First-principles data

LAK predicts that Cd2InLiSeTe3 (Cm, #8) (remark: doubtful: it includes the strain energy of another functional's geometry) has a ΔE_mix vs. I-42m LiCd2InTe4 and I-42m LiCd2InSe4 of 7.746 meV atom⁻¹.